DFT results

r²SCAN+U run on Ca2Mn3O8 (space group C2/m), at 600 K finished: lattice thermal conductivity (a) = 6.0 W/(m K), lattice thermal conductivity (b) = 8.8 W/(m K), lattice thermal conductivity (c) = 9.7 W/(m K)
r²SCAN run on Ca2Mg(PO4)2·2H2O (space group P-1), at 600 K finished: lattice thermal conductivity (a) = 2.4 W/(m K), lattice thermal conductivity (b) = 2.5 W/(m K), lattice thermal conductivity (c) = 2.0 W/(m K)
r²SCAN run on BaMnPF (space group P4/nmm), at 600 K finished: lattice thermal conductivity = 3.4 W/(m K), isotopically pure lattice thermal conductivity = 3.4 W/(m K), lattice thermal conductivity in 100 nm grains = 2.4 W/(m K), lattice thermal diffusivity = 1.7 mm²/s, isochoric heat capacity = 1.97 MJ/(m³ K), heat capacity weighted anharmonic linewidth percent of frequency = 2.7
r²SCAN run on K2MgF4 (space group I4/mmm), at 300 K finished: lattice thermal conductivity (a) = 4.8 W/(m K), lattice thermal conductivity (b) = 4.8 W/(m K), lattice thermal conductivity (c) = 2.4 W/(m K)
r²SCAN run on CsCuO2 (space group Cmcm), at 300 K finished: lattice thermal conductivity = 4.7 W/(m K), isotopically pure lattice thermal conductivity = 4.8 W/(m K), lattice thermal conductivity in 100 nm grains = 4.2 W/(m K), lattice thermal diffusivity = 3.1 mm²/s, isochoric heat capacity = 1.52 MJ/(m³ K), heat capacity weighted anharmonic linewidth percent of frequency = 4.0
r²SCAN run on AgCu2PS4 (space group I-42m), at 300 K finished: lattice thermal conductivity (a) = 1.1 W/(m K), lattice thermal conductivity (b) = 1.1 W/(m K), lattice thermal conductivity (c) = 0.92 W/(m K)
r²SCAN+U run on MgV4O10 (space group P-1), at 600 K finished: lattice thermal conductivity = 4.4 W/(m K), isotopically pure lattice thermal conductivity = 4.4 W/(m K), lattice thermal conductivity in 100 nm grains = 3.5 W/(m K), lattice thermal diffusivity = 1.4 mm²/s, isochoric heat capacity = 3.09 MJ/(m³ K), heat capacity weighted anharmonic linewidth percent of frequency = 4.1
r²SCAN run on CoGaV3Se8 (space group R3m), at 600 K finished: lattice thermal conductivity (a) = 3.0 W/(m K), lattice thermal conductivity (b) = 3.0 W/(m K), lattice thermal conductivity (c) = 2.1 W/(m K)
r²SCAN+rVV10 run on SnGe2Se3 (space group P3m1), at 300 K finished: lattice thermal conductivity = 1.5 W/(m K), isotopically pure lattice thermal conductivity = 1.5 W/(m K), lattice thermal conductivity in 100 nm grains = 1.3 W/(m K), lattice thermal diffusivity = 0.87 mm²/s, isochoric heat capacity = 1.66 MJ/(m³ K), heat capacity weighted anharmonic linewidth percent of frequency = 5.0
r²SCAN run on Li8NbO6 (space group P-1), at 300 K finished: lattice thermal conductivity (a) = 4.0 W/(m K), lattice thermal conductivity (b) = 4.0 W/(m K), lattice thermal conductivity (c) = 4.3 W/(m K)
r²SCAN run on AgAlO2 (space group P6_3/mmc), at 300 K finished: lattice thermal conductivity = 43 W/(m K), isotopically pure lattice thermal conductivity = 44 W/(m K), lattice thermal conductivity in 100 nm grains = 27 W/(m K), lattice thermal diffusivity = 16 mm²/s, isochoric heat capacity = 2.76 MJ/(m³ K), heat capacity weighted anharmonic linewidth percent of frequency = 0.84
r²SCAN+rVV10 run on BaAu2SnSeS3 (space group P1), at 300 K finished: lattice thermal conductivity (a) = 0.89 W/(m K), lattice thermal conductivity (b) = 0.89 W/(m K), lattice thermal conductivity (c) = 0.84 W/(m K)
r²SCAN+U run on MnNbVO6 (space group Cm), at 300 K finished: lattice thermal conductivity = 2.4 W/(m K), isotopically pure lattice thermal conductivity = 2.4 W/(m K), lattice thermal conductivity in 100 nm grains = 2.1 W/(m K), lattice thermal diffusivity = 0.92 mm²/s, isochoric heat capacity = 2.60 MJ/(m³ K), heat capacity weighted anharmonic linewidth percent of frequency = 5.2
r²SCAN+U run on Li3MnO4 (space group Pmn2_1), at 300 K finished: lattice thermal conductivity (a) = 15 W/(m K), lattice thermal conductivity (b) = 12 W/(m K), lattice thermal conductivity (c) = 19 W/(m K)
r²SCAN run on Cu2InAlS4 (space group I-42m), at 600 K finished: lattice thermal conductivity (a) = 3.1 W/(m K), lattice thermal conductivity (b) = 3.1 W/(m K), lattice thermal conductivity (c) = 2.6 W/(m K)
r²SCAN+U run on GeVO4 (space group I41md), at 600 K finished: lattice thermal conductivity = 8.7 W/(m K), isotopically pure lattice thermal conductivity = 8.7 W/(m K), lattice thermal conductivity in 100 nm grains = 6.5 W/(m K), lattice thermal diffusivity = 2.2 mm²/s, isochoric heat capacity = 3.92 MJ/(m³ K), heat capacity weighted anharmonic linewidth percent of frequency = 3.6